Crystal	System	Method	Remark	Energy change of the surface reaction, each species adsorbed on its own [eV]
the reaction CH2NH2* → CH2NH* + H* on Al-terminated γ-TiAl(110)	-	optB88-vdW//rev-vdW-DF2	not checked against measurements	-0.36
transfer of one hydrogen atom from N$_2$H$_4$* to the surface, leaving NH$_2$NH*, on Ru(0001) initially covered with 1.9 Cp rings/nm²	simulation cell of 1.59 nm² in the surface plane	optB88-vdW//rev-vdW-DF2	not checked against measurements	-0.78